hydroxylated (001) face of monoclinic-phase HfO2 bearing 7.6 bridging OH groups per square nanometer, surface Hf atom (bonded to 6 O, and to F of the adsorbate; 1.1 Å below the adsorbate-free surface's top heavy atom) beside reacted ClF3 (split into ClF2 (on Hf and O) and F (on Hf)), coverage = 0.95/nm2; r2SCAN+rVV10 (remark: other products may be lower); minimum bond distance r_min(Hf–O): 2.04 Å; Hf-O bond length (max): 2.28 Å; distance from surface Hf to the bonded F atom of the adsorbate: 2.16 Å